Simulation summary

Crystal  Symmetry  Case  Theory  Remark  Result
gas-phase reaction Al(Me-amd)Cl2 → Al(CH3)Cl2 + CH3NCNCH3  -  Me-amd: N,N'-dimethylacetamidinate  rev-vdW-DF2//PBE0-D3(BJ)  not checked against measurements  reaction enthalpy at 298 K 260.1 kJ/mol
amorphous form of InGaZnO4  -  Ga atom (bonded to 5 O; 3.96 Å from the defect) at an O vacancy holding one H (charge -1; as H on metal; the missing O was bonded to 1 In, 1 Ga and 1 Zn; nearest metals Ga at 1.4 Å, In at 1.7 Å, Zn at 2.2 Å, Zn at 3.3 Å and In at 3.5 Å)  DFT (r2SCAN)  not checked against measurements; a learned potential made the glass; metals trap two of the electrons, and in HSE06 such forms are almost never as stable as charge +1; without the cell's charged background, about 0.2 eV higher per unit of positive charge; with the core hole its sign may differ  initial-state Ga 1s binding-energy shift (relative to its element's mean in the defect-free film) -0.60 eV; initial-state Ga 1s binding-energy shift (relative to the same atom without the defect) 0.08 eV
gaseous Ga(EtCp)⁺  -  doublet, cation of: (ethylcyclopentadienyl)gallium  ωB97X-D3(BJ)  -  shortest Ga-C distance (center to ligand) 2.691 Å; longest Ga-C distance (center to ligand) 2.730 Å
free-standing 2H-WSe2 monolayer with one W atom replaced by vanadium and one H atom adsorbed beside it  -  -  hybrid DFT (HSE06)  the carrier is lower when delocalised; the same atoms are lower as another defect; such values missed their lab check  transition level above valence band (+1/0) -0.26 eV; transition level below conduction band (+1/0) 2.34 eV; transition level relative to the vacuum level (+1/0) -5.74 eV
oxygen vacancy complexed with fluorine in the vicinity of the interface of amorphous Al2O3 with bixbyite-type In2O3(001)  -  0.0 Å into the bixbyite In2O3 from interface 1  HISS  one site in one model; not checked against measurements  binding energy (positive if bound) relative to a free F atom (charge +1 before and after) 7.11 eV; binding energy (positive if bound) relative to a free F atom (Fermi level at the VBM of bixbyite In2O3) 3.83 eV; binding energy (positive if bound) relative to a free F atom (Fermi level at mid-gap of bixbyite In2O3) 5.60 eV; binding energy (positive if bound) relative to a free F atom (Fermi level at the CBM of bixbyite In2O3) 6.11 eV
lithium interstitial in amorphous W2N  -  relaxed from the largest voids, mean over sites  DFT (r2SCAN)  not checked against measurements; a learned potential made the glass; the glass settled further at some sites  solution energy (against bulk Li) -0.99 eV
the gas-phase ion-pair formation e⁻ + Si(O)Me2 → SiMe2⁺ + O⁻ + e⁻  -  -  r2SCAN-D4//ωB97X-D3(BJ)  not checked against measurements  thermochemical threshold energy at 0 K 12.74 eV
0.5 ML O(3-fold hollow)/Mo(110)-(2×1)  -  Cl atom (bonded to 3 Mo of the surface) of reacted SiH2Cl2 (split into ClH2Si (on O) and Cl (on Mo)), coverage 0.89 per nm²  PBEsol ΔSCF on r2SCAN+rVV10 geometries  its lab check passed, but had no case like this; other products may be lower  core-level Cl 2p3/2 binding energy (from the Fermi level, calibrated to one measured line) 199.17 eV
gaseous SbHCl  -  name: chlorohydridoantimony  ωB97X-D3(BJ)  -  Hirshfeld charge on the Sb atom 0.25 e; Hirshfeld charge on the H atom -0.06 e; Hirshfeld charge on the Cl atom -0.20 e; Hirshfeld spin population on the Sb atom 0.90; Hirshfeld spin population on the H atom 0.02; Hirshfeld spin population on the Cl atom 0.09
hydrogenated amorphous silicon (a-Si:H) containing 10% hydrogen (H12Si108 supercell)  -  reaction Si-Si + HF → Si-F + H-Si of one molecule with one Si-Si bond, at one 2.37 Å bond picked as typical, with the attacked Si bonded to 4 Si, and the leaving Si to 4 Si at angles of 90°, 96° and 116° to the bond, with the molecule beside it, before it reacts  r2SCAN+rVV10  a learned potential made the glass  Bader charge of the attacked Si -0.14 e; Bader charge of the leaving Si -0.08 e; Bader charge of the molecule's F -0.83 e; Bader charge of the transferred H 0.63 e
SiO2 on Si0.75Ge0.25(001) strained to Si  -  Si dangling bond (backed by two Si and one Ge, a model of the Pb1 centre) near the interface, 1.0 Å into the Si0.75Ge0.25 from interface 1, total charge +1, reaction: Si-H + H in a bond of the channel → bare Si + H2  HSE06 + transition-state theory with a kT/h prefactor  one path at one site in one model; the H2 is bound to the site; this method missed its lab check  log10 of the zero-point-corrected reverse rate per second (at 125 °C) 7.0; log10 of the zero-point-corrected reverse rate per second (at 400 °C) 9.7
an O vacancy near the interface of amorphous Al2O3 on amorphous SiO2  -  0.6 Å into the amorphous Al2O3 from interface 1, total charge +1, reaction: H in the O vacancy → the vacancy + H on a nearby anion  HSE06 + transition-state theory with a kT/h prefactor  one path at one site in one model; not checked against measurements  log10 of the zero-point-corrected forward rate per second (at 125 °C) -11.1; log10 of the zero-point-corrected forward rate per second (at 400 °C) -1.0; log10 of the zero-point-corrected reverse rate per second (at 125 °C) 10.0; log10 of the zero-point-corrected reverse rate per second (at 400 °C) 11.4
F_i in a-Ga2O3  -  charge -1, as a fluoride ion, with F bonded to Ga at 1.92 Å, Ga at 1.92 Å  DFT (r2SCAN)  a learned potential made the glass  highest harmonic wavenumber of the defect's atoms, with the host held 493 cm-1; Bader charge of that F -0.78 e
TiO2 in the anatase structure with Ti-site substitution of 7 Ge per 8 f.u.  -  one quasi-random cell, stress-free  HSE06 on r2SCAN+rVV10 geometries  the same calculation in r2SCAN+rVV10 missed its lab check; these methods wrongly put other TiO2 phases below rutile  energy relative to the rutile phase 152.6 meV per formula unit
amorphous Al2O3 network  -  one H2 molecule, at one cell's lowest site, centred 2.61 Å from the nearest atom of the undisturbed glass, closest contact H to O 2.32 Å  PBE0-D3(BJ) on r2SCAN+rVV10 geometries  not checked against measurements; a learned potential made the glass  solution energy (from the free gas, negative if bound) -0.04 eV
gaseous Al(CF3)2⁻  -  singlet, anion of: bis(trifluoromethyl)aluminium  ωB97X-D3(BJ)  -  zero-point energy 0.692 eV
tetragonal (P42/nmc) HfO2 with Gd on 3.12% of the cation sites and Nb on 3.12% of the cation sites  -  stress-free, one quasi-random Hf30GdNbO64 cell  HSE06 on r2SCAN+rVV10 geometries  not checked against measurements; 4f levels left out  highest filled level relative to the polar Pca21 phase's (aligned at the anions) -0.15 eV; lowest empty level relative to the polar Pca21 phase's (aligned at the anions) 0.19 eV
rutile GeO2  P42/mnm  S on O's site, neutral, 1e20 defects/cm³  HSE06 (partly with r2SCAN force constants) + T-matrix and Boltzmann transport  the same calculation in r2SCAN missed its lab check  lattice thermal conductivity at 300 K (perpendicular to c) 33.8 W/(m K); lattice thermal conductivity at 300 K (along c) 57.4 W/(m K)
TiN(111), with a full layer of O in the places of the next N, after adsorbing 9.7 Cl per nm²  -  0.93 nm² cell  r2SCAN+rVV10  a rebuilt layer, which a real surface needn't reach  number of broken back bonds in the cell 24
gaseous GeH3Ph  -  name: phenylgermane  CCSD(T)//ωB97X-D3(BJ)  not checked against measurements  vertical ionization energy 9.30 eV; adiabatic ionization energy 9.05 eV
high-Σ asymmetric grain boundary in fcc Rh (Σ75, 52.2°, planes (3 -4 0)/(2 -11 10)) with interstitial C  -  site ranked 2 of 141 from the most stable by a learned potential, 0.92 solute atoms per nm²  RPBE  not checked against measurements  segregation energy from its most stable site in bulk Rh (negative if bound) -0.59 eV
clean W(110)  -  ordered monolayer of the thiol C11H22S (R-SH → RS* + ½ H2, R = undec-10-enyl)  rev-vdW-DF2  this kind of calculation missed its lab check  packing density with the lowest energy per molecule (out of 3.54, 4.04 and 4.72) 3.54 molecules/nm²
SiClI3(ads) → SiClI2(ads) + I(ads) on Ni-terminated δ-Ni2Si(100) (axes b < a < c)  -  -  harmonic transition-state theory on optB88-vdW//rev-vdW-DF2  the same calculation in rev-vdW-DF2 missed its lab check on barriers; a bond is so stretched that an adsorbate may be little more than its pieces; the saddle has no imaginary mode on a rigid slab; the barrier may be too low, as DFT didn't follow the whole path; the saddle is mainly another motion than the bond's breaking  log10 of the backward rate constant in s⁻¹ (300 °C, per site at unit coverages) -5.6
vacuum-separated HfO2 (110) slab containing 6 cation planes and constructed from the tetragonal structure (space group P42/nmc)  -  indexed on a 3.6 × 3.6 × 5.2 Å cell, with 1 × (O replaced by NH) on each face per 26 Å² cell  r2SCAN+rVV10  not checked against measurements; the film left that phase as it relaxed, and what it became depends on the search  excess energy per surface area (mean of both faces, relative to the crystal and free NH3 and H2O at 0 K) 2.350 J/m²; energy relative to the bulk monoclinic (P21/c) phase and free NH3 and H2O at 0 K 763.3 meV per cation